Calculated properties

crystal, symmetry, theory, heat of formation [eV/atom]
Li2ZnIn2Se4S, Cm, r2SCAN, -1.02
Sc3NiIn2, P4/mmm, PBEsol, -0.51